DFT results

Task: estimate the r2SCAN result for LaRh2B2 (I4/mmm).
Answer: average net Bader charge per La atom 1.63 e, average net Bader charge per Rh atom -0.51 e and average net Bader charge per B atom -0.30 e